Calculations on Ti_Si associated with H near the HfO₂/SiO₂/Si₀.₇₅Ge₀.₂₅(001) interface, Si₀.₇₅Ge₀.₂₅ strained to Si (3.2 Å into the Si₀.₇₅Ge₀.₂₅ from interface 1, its upper (001) face against SiO₂) with HSE06 (remark: one site in one model; the passivant doesn't stay bonded at the defect; this method missed its lab check) yield an isotropic Ti-47 hyperfine coupling of the atom with the most spin (charge state 0) of 13.4 MHz.